tetragonal PdCa2Na7 (No. 123)
functional: r2SCAN
compression modulus: 12 GPa

PdPt4S5 (Cccm)
functional: r2SCAN
formation energy: -0.53 eV/atom

ZnInAl3As4Se (R3m), temperature: 300
functional: r2SCAN
phonon thermal conductivity κph in the direction where it is highest, from the Boltzmann equation with r2SCAN at 300 K: 19.62 W/m-K
average lattice thermal conductivity κL at 300 K without isotope scattering (Boltzmann transport equation, r2SCAN): 16.54 W/m-K
Γ_4ph/Γ_total of heat-carrying phonons at 300 K (r2SCAN, BTE): 11.3 %
phonon MFP at 50% of cumulative κL at 300 K from the Boltzmann transport equation with r2SCAN: 118.8 nm
lattice thermal conductivity along the a axis at 300 K from the Boltzmann transport equation with r2SCAN: 19.62 W/m-K
phonon thermal conductivity along b at 300 K from r²SCAN Boltzmann transport calculations: 19.62 W/m-K

rhombohedral ordered LiIn0.5Al0.5 (No. 166)
functional: r2SCAN
shear modulus: 33 GPa
tensile modulus: 80 GPa

CaAu5 (F-43m)
functional: r2SCAN, from the optical spectrum
plasma frequency of the Drude term: 4.53 eV

orthorhombic Ga2TmTe3 (No. 71)
functional: PBEsol
energy to promote an f electron to empty band states (Hubbard-I limit): 5.6 eV

orthorhombic TaSc3B6 (No. 38)
functional: r2SCAN
compression modulus: 199 GPa

tetragonal AlGa5Ba4O12Te (No. 82), temperature: 300
functional: HSE06
BTE-predicted c-direction phonon thermal conductivity κph at 300 K in HSE06: 1.71 W/m-K

rhombohedral Sn4As (No. 166)
functional: optB86b-vdW
volume: 27.1 Å³ per atom

tetragonal AlZnON (No. 92)
functional: r2SCANh
volume: 9.1 Å³ per atom

tetragonal ZnAg2GeTe4 (No. 82), temperature: 300, bands: hse06, carriers: electrons, doping: 19
functional: AMSET without the carriers' screening of phonons (r2SCAN's bands fitted to HSE06's, with spin-orbit coupling)
S (AMSET, ne = 10¹⁹ cm⁻³, T = 300 K): -218 μV/K

tetragonal Pb2TeF2 (No. 139)
functional: r2SCANh
calculated electronic band gap: 1.02 eV

trigonal Tc8Sc3Y (No. 156)
functional: r2SCAN
shear modulus: 24 GPa
tensile modulus: 69 GPa

rhombohedral Si5C6 (No. 167), (10-10) face
functional: r2SCAN
surface energy γ: 2.49 J/m²

orthorhombic In3KCl6 (No. 26)
functional: r2SCAN+rVV10
signed spin polarisation of the current (majority +, minority −): 0.00 %
r.m.s. velocity on the Fermi surface: 5.88 10⁵ m/s
ωp,min over all directions: 2.34 eV
ρλ: 47.8 10⁻¹⁶ Ω m²
(ρλ)_min (best transport axis): 42.7 10⁻¹⁶ Ω m²
(ρλ)_max (worst axis): 54.2 10⁻¹⁶ Ω m²

tetragonal In2BrCl2 (No. 123)
functional: r2SCAN+rVV10, from the Fermi surface
direction-averaged plasma frequency: 3.10 eV

wilkmanite (trinickel tetraselenide) (No. 12)
functional: r2SCAN
total magnetic moment per atom: 0.06 μB/atom

GaAl(BO3)2 (R-3), temperature: 300, grain: 20
functional: Boltzmann equation in r2SCAN
average lattice thermal conductivity at 300 K from the Boltzmann transport equation with r2SCAN: 20.72 W/m-K
300 K lattice thermal conductivity (LTC) in the lowest-κ direction from r2SCAN Boltzmann transport calculations: 19.62 W/m-K
lattice thermal conductivity anisotropy ratio κ_max/κ_min at 300 K (BTE, r2SCAN): 1.08
average frequency-normalised phonon linewidth at 300 K (Boltzmann transport, r2SCAN): 0.82 %
ratio of coherence conductivity κc to total lattice thermal conductivity κL at 300 K (BTE with the r2SCAN functional): 1.69 %
r²SCAN κl,avg at T = 300 K and grain size d = 20 nm: 7.6 W/m-K

Zn3InAlO6 (R3m), (11-23) surface
functional: r2SCAN
remark: may be polar
surface energy γ: 1.42 J/m²

orthorhombic Re4W2B3 (No. 46), (312) face
functional: r2SCAN+rVV10
surface energy γ: 3.32 J/m²

hexagonal Bi3InCuPt4 (No. 187)
functional: r2SCAN
total magnetic moment per atom: 0.00 μB/atom

monoclinic Sn4In8Cd4AsP15 (No. 8), temperature: 300
functional: Boltzmann equation in r2SCAN+rVV10
average κ_lat (r2SCAN+vdW, 300 K): 20.1 W/m-K
300 K lattice thermal conductivity (LTC) in the lowest-κ direction from r2SCAN Boltzmann transport calculations: 18.69 W/m-K
lattice thermal conductivity anisotropy ratio κ_max/κ_min at 300 K (BTE, r2SCAN): 1.13
average frequency-normalised phonon linewidth at 300 K (Boltzmann transport, r2SCAN): 0.47 %

CuScTe2 (P3m1), (01-13) surface
functional: r2SCAN
surface energy γ: 0.28 J/m²

triclinic Sn2Bi4Pb5Te11Se2 (No. 2), temperature: 600, bands: hse06
functional: Boltzmann transport at a constant relaxation time (r2SCAN's bands fitted to HSE06's, with spin-orbit coupling)
S (undoped, T = 600 K): -174 μV/K